Within r²SCAN, In1 Y2 (space group No. 189) is found to have an Y 4d partial density of states at the Fermi level per eV per Y atom of 0.75, an In 5s partial density of states at the Fermi level per eV per In atom of 0.011 and an In 5p partial density of states at the Fermi level per eV per In atom of 0.30.
Within r²SCAN, Au4 La3 Si4 (space group No. 71) is found to have a La 5d partial density of states at the Fermi level per eV per La atom of 0.41, a La 4f partial density of states at the Fermi level per eV per La atom of 0.046, an Au 5d partial density of states at the Fermi level per eV per Au atom of 0.091 and a Si 3p partial density of states at the Fermi level per eV per Si atom of 0.22.